Calculated properties

[DFT-LDA] ordered In0.5Ga0.5P0.25Sb0.75 in #115, keeping the In2Al2PSb3 lattice: computed bandgap energy = 0.00 eV